According to GGA-PBE, the tetragonal WMo (110) surface [P4/mmm] (film thickness 6.7 Å) has a γ<sub>surf</sub> of 3.12 J m⁻².